First-principles data

Calculations on V_O near the amorphous-Al2O3/ZnO(11-20) interface (a-Al2O3 side, 1.3 Å from interface 2, local coordination 2 Al + 1 Zn) with HSE (remark: one site in one model; one charge is only metastable; a lower structure may be missing; this method missed its lab check) yield a +2/0 CTL relative to the ZnO VBM of 3.53 eV, a trap depth below the ZnO conduction band edge, +2/0 transition of -1.00 eV, an Et − Ev (+2/0), a-Al2O3 of 4.05 eV and a conduction band minimum of amorphous Al2O3 minus the (+2/0) charge transition level of 1.39 eV. Calculations on a surface Rh atom (bonded to 9 Rh, and to Cl and W of the adsorbate; 0.2 Å above the adsorbate-free surface's top heavy atom; one of 2 alike) beside intact adsorbed WCl5 on clean Rh(111) surface (at a coverage of 1.01/nm²) with r2SCAN ΔSCF on r2SCAN+rVV10 geometries (remark: its lab check passed, but had no case like this; includes a rearrangement of the slab; may be in another magnetic state; at best metastable, as a reacted form is lower) yield a Rh 3d5/2 core-level binding energy relative to EF (calibrated against one experimental peak) of 306.89 eV, a Rh 3d5/2 core-level shift with respect to the substrate line of -0.33 eV, an initial-state term of ΔEB(Rh 3d5/2) relative to the substrate line of -0.23 eV and a Rh 3d5/2 core-level shift from the substrate line (final-state part only) of -0.10 eV. Calculations on the (Al(In) + Zn(In)) complex in bixbyite diindium trioxide (Ia-3) (defect charge -1, sites: In (6 × O at 2.18 Å) and In (6 × O at 2.13–2.23 Å)) with r²SCAN (remark: such values missed their lab check) yield an O 1s binding energy shift relative to defect-free bulk in the initial-state approximation (single atom 1.3 Å from the defect centre) of -0.92 eV, an O 1s binding energy shift relative to defect-free bulk in the initial-state approximation (single atom 1.4 Å from the defect centre) of -1.00 eV, an O 1s binding energy shift relative to defect-free bulk in the initial-state approximation (single atom 2.5 Å from the defect centre) of -0.58 eV, an initial-state chemical shift of the O 1s binding energy with respect to the defect-free host, averaged over 2 atoms located 2.7 Å from the center of the defect of -0.54 eV, an O 1s binding energy shift relative to defect-free bulk in the initial-state approximation (single atom 2.8 Å from the defect centre) of -0.55 eV and an O 1s binding energy shift relative to defect-free bulk in the initial-state approximation (single atom 3.1 Å from the defect centre) of -0.59 eV. Calculations on the reaction Nb-O + NH3 → Nb-NH2 + H-O of one molecule with one Nb-O bond in amorphous-phase Nb2O5 (before reaction, molecule adjacent to a single bond of length 1.84 Å selected for low TS energy, target Nb bound to 5 O, departing O bound to 2 Nb with a bond angle of 132°) with r2SCAN+rVV10 (remark: a learned potential made the glass; other bonds change too) yield a partial charge of the attacked niobium from Bader analysis of 2.81 e, a QTAIM charge of the leaving O atom of -1.09 e, a Bader charge of the nitrogen from the molecule of -1.26 e and a Bader effective charge of the H atom that undergoes transfer of 0.47 e. With HISS, we obtain for a V_O–NH complex near the a-Al2O3/monolayer MoS2 interface (1.5 Å deep in a-Al2O3, measured from interface 1) (remark: one site in one model; shallow levels aren't counted) an energetically favored charge state with EF at the top of the valence band of monolayer MoS2 of 1 e and an energetically favored charge state for a Fermi energy at the bottom of the conduction band of single-layer MoS2 of 0.00 e. Calculations on an O atom (bonded to 3 In; to 4 In without the defect; 2.84 Å from the defect) at an O vacancy holding one H (charge +1; as H on metal; the missing O was bonded to 2 In and 1 Zn; nearest metals Zn at 1.9 Å, In at 2.2 Å, In at 2.6 Å, Zn at 2.7 Å and In at 3.3 Å) in amorphous indium zinc oxide with an atomic In:Zn ratio of 5:1 with LAK on r2SCAN geometries (remark: such values missed their lab check; a learned potential made the glass; includes a lasting rearrangement of the glass) yield a ¹⁷O quadrupolar coupling constant C_Q of 3.07 MHz. With rev-vdW-DF2, we obtain for the splitting of surface-bound SiH3CH3 into adsorbed SiH2CH3 and one hydrogen adatom on the silicon-terminated (111) face of NiSi2 precovered with 15.6 nickel atoms per square nanometer (1.15 nm² of surface per periodic cell) a Si-H bond length in the transition state (breaking bond) of 2.11 Å, a modulus of the imaginary harmonic frequency of the transition structure on a rigid slab of 121 cm-1, a net charge on the adsorbate at the saddle point (Bader partitioning) of 0.04 e and a ZPE(TS) − ZPE(reactant state) of -0.03 eV. Calculations on the band of the umbrella of CH3 bonded to Pt (2 modes per cell) at the reacting site after the step Pt(MeCp)Me3 → Pt(MeCp)Me2* + Me* on clean Ir(111) surface (cell covering 1.0 square nanometres) with r2SCAN+rVV10 (remark: such values missed their lab check in r2SCAN+rVV10; other bonds also changed, which the equation doesn't show; the product may have lower forms) yield a lower end of the band's harmonic frequency range of 1185 cm-1 and an ω_harm (highest mode of the band) of 1215 cm-1. With RPBE//r2SCAN+rVV10, we obtain for the reaction 1/2 H2(g) → H(surface) on Ge(111):H (one H atop each top-layer Ge atom) at an added H coverage of 6.4 per nm² (simulation cell with a 1.25 nm² cross-section parallel to the surface) (remark: r2SCAN+rVV10 missed its lab check on metals; a rebuilt layer, which a real surface needn't reach) a mean ΔE_rxn from zero up to this coverage of 0.25 eV and a mean reaction energy between 4.8 nm⁻² and this coverage of 0.16 eV. With ωB97M-V with measured sublimation enthalpies and rev-vdW-DF2's formation energy of the solid, we obtain for the reaction 2 Ni(EtCp)2(g) + 9/2 [AlH(CH3)2]2(g) → Ni2Al3(s) + 6 Al(CH3)3(g) + 4 cyclo[C(CHCH3)CHCHCHCH](g) + 13/2 H2(g) (remark: this method missed its lab check) a heat of reaction at 298 K (ΔH) of 2.86 eV. With HSE, we obtain for the (v(B) + H(i)) complex in c-boron nitride (charge -1, spin 1/2, about Cs symmetry, nucleus: B with 4 N at 1.52 to 1.58 Å, 1.52 Å from the atom with the most spin) a ¹¹B quadrupolar coupling constant CQ of 0.44 MHz, a ηQ of 0.49, a N↑ − N↓ in the atom's Voronoi cell of -0.009 electrons, an atomic s spin population ρs (PAW sphere) of -0.004 electrons and a l = 1 component of the spin population in the atom's PAW sphere of -0.014 electrons. With r2SCAN + T-matrix and Boltzmann transport, we obtain for Ti(Ga) in zinc-blende gallium monoarsenide (F-43m) (q = -1, S = 2/2, without phonon–carrier scattering, n_def = 1×10²⁰ cm⁻³) (remark: this method missed its lab check on dopants that give free carriers; leaves out scattering by the defect's spin or reorientation) a lattice thermal conductivity at 300 K with defect scattering from the mass difference only of 40.6 W m⁻¹ K⁻¹. With HSE, we obtain for V_O near the Al2SiO5/GaN(0001) interface (3.0 Å into amorphous Al2SiO5 from interface 1 (Ga face, (0001), of GaN against Al2SiO5), site bonded to 1 Al + 1 Si) (remark: one site in one model; includes a wider rearrangement of the stack; not converged with the cell's size; a lower structure may be missing; this method missed its lab check; includes rebonding) a configuration coordinate displacement ΔQ for the +2/0 transition of 19.5 amu^½ Å. Calculations on a surface O atom (bonded to Si, and to Sb of the adsorbate; 0.3 Å below the adsorbate-free surface's top heavy atom) beside the adsorbed product of the step O-SbCl2* + Te(SiMe3)2 → O-SbCl(Te(SiMe3))* + SiMe3Cl (earlier: SbCl3 binds at O-H and loses Cl as HCl) on silanol-terminated SiO2 (α-cristobalite, (101) face) with 4.9 single ≡Si–OH sites per nm² (at a coverage of 0.61/nm²) with HSE06 ΔSCF on r2SCAN+rVV10 geometries (remark: its lab check passed, but had no case like this; the product may have lower forms; less sure, as electrons probably drifted into a level that the hole pulls down) yield an EB(O 1s) (adsorbate-free surface E_vac = 0, calibrated to one experimental line) of 536.63 eV and an O 1s core-level shift with respect to the substrate line of -1.33 eV. With r²SCAN, we obtain for an O atom (bonded to 4 In; 3.40 Å from the defect) at an O vacancy holding one H (charge -1; as H on metal; the missing O was bonded to 4 In; nearest metals In at 2.1 Å, In at 2.2 Å, In at 2.3 Å, In at 2.4 Å and Ga at 2.7 Å) in amorphous indium gallium oxide with an atomic In:Ga ratio of 2:1 (remark: not checked against measurements; a learned potential made the glass; it may ionize in a larger cell; metals trap two of the electrons, and in HSE06 such forms are almost never as stable as charge +1; without the cell's charged background, about 0.2 eV higher per unit of positive charge; with the core hole its sign may differ) an O 1s binding energy shift in the initial-state approximation, relative to the O mean in the pristine film of 0.04 eV and an O 1s binding energy shift without final-state effects, relative to the same atom in the absence of the defect of -0.01 eV. With PBEsol on HSE06 geometries, we obtain for the (O(C) + Sn(C)) complex in carbon (Fd-3m) (charge +1, spin 1/2, about Cs symmetry, nucleus: Sn with 1 O at 1.88 Å and 5 C at 1.88 to 2.58 Å, part of the defect, 2.61 Å from the atom with the most spin) (remark: the isotropic part lacks core polarization) an isotropic ¹¹⁹Sn hyperfine coupling constant A_iso of 57.4 MHz and an axial component b of the tin-119 hyperfine tensor (A∥ = A_iso + 2b) of -21.0 MHz. Calculations on the band of the bend of OH bonded to Si (the higher in wavenumber of 2 such; one mode per cell) at the reacting site before the step O-H* + O-MoO2Cl* → (O)2MoO2* + HCl (earlier: MoO2Cl2 binds at O-H and loses Cl as HCl) on Si(100)-(2×1), with one OH and one H on each dimer, and every OH on the same side of the row (1.2 nm² cell) with GGA-PBEsol (remark: another conformer than in r2SCAN+rVV10) yield a wave number (harmonic) of 1009 cm-1. Calculations on titanium monoaluminide (P4/mmm) (L10 phase, relaxed shear along [110] on the (001) plane) with r²SCAN (remark: run without spin, though a magnetic state lies lower at the highest stress) yield a bond distance r_Ti–Al (bond with the largest elongation, shear strain 17.5%) of 3.080 Å. Calculations on wurtzite GaN with Sr on 4.17% of the cation sites and Ge on 4.17% of the cation sites (stress-free, one quasi-random Ga44Sr2Ge2N48 cell) with r2SCAN+rVV10 yield an ECN(N) of 3.8 and an average bond distance of N to its bonded neighbors of 1.946 Å. Calculations on Mg on Al's site next to interstitial H in α-Al2O3 (R-3c) (net spin 2 μB at charge +2 and 1 μB at charge +1) with HSE (remark: it has rearranged away from the named sites; one charge is never the lowest (negative U)) yield a charge-state transition level (2+/1+) referenced to the VBM of 0.50 eV and a charge-state transition level (2+/1+) under the CBM of 7.61 eV. Calculations on F on O's site next to Sb on Ge's site in rutile GeO2 (P42/mnm) (charge 0, atom: O with 2 Ge at 1.82 to 1.86 Å and 1 Sb at 2.05 Å, 2.1 Å from the defect) with r²SCAN yield a ground-state q_Bader(O) of -1.32 e and a Bader charge difference Δq of O (defective minus pristine crystal) of -0.03 e. With PBEsol (partly with r2SCAN force constants) + T-matrix and Boltzmann transport, we obtain for Pd(Ga) in β-gallium sesquioxide (octahedrally coordinated Ga site, q = +1, defect density 1e20 cm⁻³, without phonon-carrier scattering, orientation-averaged) (remark: the same calculation in r2SCAN missed its lab check on dopants that give free carriers; the defect's scattering is probably a little low) a κ_lat at 300 K with the defect modeled as a pure force-constant perturbation of 16.0 W m⁻¹ K⁻¹. With LAK with a full core hole on r2SCAN geometries, we obtain for an O atom (neighbours Ga at 1.81 Å (which has 4 O), Zn at 1.92 Å (4 O), Zn at 1.97 Å (4 O); 2.63 Å from the defect) at an O vacancy (charge +2; the missing O was bonded to 2 Ga and 2 Zn; nearest metals Ga at 2.0 Å, Zn at 2.4 Å, Ga at 2.8 Å, Zn at 2.9 Å and Zn at 3.3 Å) in a-In–Ga–Zn–O with cation ratio In:Ga:Zn = 1:4:1 (broadening = 1 eV, energy calibrated to expt. ZnO peak) (remark: such values missed their lab check; a learned potential made the glass) a leading-edge position of the O K-edge XAS at σ_abs = 0.25 Mb of 532.05 eV, a center of mass of the O K-edge XAS spectrum between 528 and 548 eV of 538.81 eV, a photon energy of the 1st of 6 absorption maxima at the oxygen K edge of 533.4 eV, an O K-edge NEXAFS peak energy (2nd peak out of 6) of 535.9 eV, an O K-edge absorption peak energy (3rd of 6 peaks) of 537.4 eV and an O K-edge XAS peak position (4th of 6 peaks) of 538.8 eV. Calculations on the (La(Hf) + H(i)) complex in hafnium(IV) silicate (I4_1/amd) (charge +1, spin 1/2, about C1 symmetry, nucleus: H with 1 O at 0.99 Å and 1 La at 2.64 Å, part of the defect, 6.73 Å from the atom with the most spin) with PBEsol on HSE06 geometries (remark: the defect's images may have set the spin's place) yield an A_iso(¹H) of 0.03 MHz, a ¹H anisotropic hyperfine constant b (A∥ = a + 2b) of 0.27 MHz and a N↑ − N↓ in the atom's Voronoi cell of 0.000 electrons.